- TiMn3O6 in P1: r²SCAN+U stiffness coefficient c24 -22.0 GPa, stiffness coefficient c25 -27.8 GPa, stiffness coefficient c26 -8.5 GPa, stiffness coefficient c34 4.8 GPa, stiffness coefficient c35 -22.3 GPa, stiffness coefficient c36 -11.2 GPa